Computed values

According to GFN1-xTB (tight binding), WMo2ReS8 (space group P3m1, no. 156) (strained +3% in shear between [1-100] and [11-20]) has a density of states within about 0.4 eV of the Fermi level of 0.285 states/eV per atom. At the optB88-vdW level, ZrSiC2 (space group P6_3mc, no. 186) (-0.75% [0001] uniaxial strain) shows a hole mass (harmonic mean over directions) of 0.680 m_e.